Calculated properties

When 7 Al(CH3)3(g) + ZrF4(g) → ZrAl3(s) + 4 AlF(g) + 21 CH3(g) is calculated with RPBE//rev-vdW-DF2 (remark: this method missed its lab check, putting depositions too far uphill), the electronic reaction energy is 39.85 eV, the reaction free energy with each gas at 1 bar (200 °C) is 27.13 eV, the reaction free energy with each gas at 1 bar (300 °C) is 24.87 eV and the reaction free energy with each gas at 1 bar (400 °C) is 22.65 eV.
When a complex of a cadmium atom occupying a gallium lattice site and the nitrogen vacancy (Cd_Ga–V_N) in wurtzite gallium nitride in P6_3mc (charge +1, spin 1/2, about Cs symmetry, nucleus: Ga with 4 N at 1.93 to 1.99 Å, 5.16 Å from the atom with the most spin) is calculated with PBEsol on HSE06 geometries (remark: this charge is never the stable one), the quadrupole coupling eQVzz/h of ⁶⁹Ga is 13.5 MHz and the net spin on the atom (in its Voronoi cell) is 0.004 electrons.
When HfO2 in the orthorhombic Pbcn structure with 12.5% Al and 6.25% W substitution on the cation sublattice (fully relaxed Hf26Al4W2O64 supercell, one special quasi-random structure) is calculated with r2SCAN+rVV10, the effective coordination number of Al is 5.5, the mean bond length of Al is 1.940 Å, the effective coordination number of Hf is 5.7, the mean bond length of Hf is 2.072 Å, the effective coordination number of W is 5.3 and the mean bond length of W is 1.891 Å.
We ran rev-vdW-DF2//r2SCAN+rVV10 on the etch step (*O)3Si(NH2) + HF(g) → (*O)2SiF(NH2) + *OH (HF breaking the Si-O back bond, with a neighbouring group of the surface as the proton's relay) on α-cristobalite SiO2(101) at 4.9 NH2/nm² (simulation cell of 1.63 nm²) (remark: not checked against measurements; the surface is metastable, as it has a lower form) and found that its adsorption energy before reaction (negative if bound) is -0.67 eV, its reaction energy (from the separated reactants to the product) is -0.16 eV and its reaction energy (from the separated reactants to the product, at the best site found) is -0.47 eV.
We ran LDA on r2SCAN+rVV10 geometries on (001)-oriented polar orthorhombic Hf0.5Zr0.5O2 (space group Pca2_1) between short-circuited molybdenum-terminated MoN(0001) electrodes (8-cation-layer film, cation-ordered, MoN electrodes (NiAs structure) strained to the film's lattice, monodomain, sharp interfaces, polarization referenced to the cubic fluorite phase) (remark: not checked against measurements; the electrode is strained by up to 8.1%) and found that its out-of-plane electric field in the film (negative if it opposes the polarization) is 5.2 MV/cm.
When Ru on Sn's site in rutile SnO2 in P42/mnm (charge +1, spin 3/2, about D2h symmetry, nucleus: Ru with 6 O at 1.95 to 1.98 Å, part of the defect and with the most spin) is calculated with PBEsol on HSE06 geometries (remark: transition-metal guests' couplings missed their lab check; the orbital term is left out, and may be large), the isotropic ¹⁰¹Ru hyperfine coupling a is 41.0 MHz and the axial ¹⁰¹Ru hyperfine coupling b (A∥ = a + 2b) is -1.45 MHz.
We ran RPBE on r2SCAN geometries on vacancy-mediated palladium diffusion in Ru2Al3 in I4/mmm (starting from Pd_Al + V_Al, lowest-energy pair with Pd moved to the Ru site) (remark: the same calculation in r2SCAN missed its lab check; an upper bound) and found that its activation energy of diffusion at a fixed vacancy concentration is 0.74 eV.
We ran r2SCAN-D4/SMD//B3LYP-D4 on the breaking of the Si-O bond in a cluster model of SiO2, Si(OH)2F-OSiH3, on reaction with HF in the aqueous phase (associative pathway, 2 additional explicit waters, etchant concentration 1 mol/L) (remark: this method missed its lab check) and found that its Gibbs energy of the product complex relative to the separated reactants (25 °C) is 6.1 kJ/mol.